Simulation summary

formula; case; method; conduction band minimum below the vacuum level [eV]
HgTe; (110)-oriented film, about 7 Å thick, with Se for the outermost Te; PBEsol+D3(BJ); 4.91